DFT results

1. tetragonal In2ZrSc9 [P4/mmm]: DFT (r2SCAN) elastic constant (C11) 93.0 GPa, elastic constant (C12) 42.3 GPa, elastic constant (C13) 54.7 GPa, elastic constant (C33) 89.4 GPa, elastic constant (C44) 55.4 GPa, elastic constant (C66) 50.9 GPa